Calculated properties

Q: What does r²SCAN's bands fitted to HSE06's (with spin-orbit coupling) give for Ga₄SnO₈ (C2/m, monoclinic)?
A: The band gap of the bands used, in HSE06 with spin-orbit coupling is 4.04 eV.